Simulation summary

We ran r2SCAN meta-GGA on TiRhGe [Ima2, orthorhombic] and found that its Ti 3d electron count per atom (filled states) is 2.9, its occupied Ti 3d band center relative to the Fermi level is -2.19 eV, its Rh 4d electron count per atom (filled states) is 8.3, its occupied Rh 4d band center relative to the Fermi level is -3.25 eV, its Ge 4s electron count per atom (filled states) is 1.4 and its occupied Ge 4s band center relative to the Fermi level is -9.80 eV.
We ran r2SCAN meta-GGA on Ba2SrBiO6 [R-3] and found that its average QTAIM charge of Ba is 1.60 e, its average QTAIM charge of Sr is 1.60 e, its average QTAIM charge of Bi is 2.60 e and its average QTAIM charge of O is -1.23 e.
When scandium monogermanide (ScGe) [Immm, orthorhombic] is calculated with r2SCAN meta-GGA, the ε_2^inter(0.5 eV) is 67, the ε_2^inter(0.75 eV) is 38, the ε_2^inter(1 eV) is 25, the ε_2^inter(1.25 eV) is 23, the ε_2^inter(1.5 eV) is 21 and the ε_2^inter(2 eV) is 20.
We ran r2SCAN+U on K₂MnSn₃O₈ [R3m, rhombohedral] and found that its manganese electric field gradient (V_zz) is 6.14 ×10²¹ V/m², its electric field gradient asymmetry η at the manganese nucleus is 0.00, its unsigned quadrupole coupling constant (QCC) of Mn is 49.0 MHz, its highest nuclear quadrupole resonance frequency of manganese is 14.7 MHz, its tin electric field gradient (V_zz) is 11.9 ×10²¹ V/m² and its electric field gradient asymmetry η at the tin nucleus is 0.06.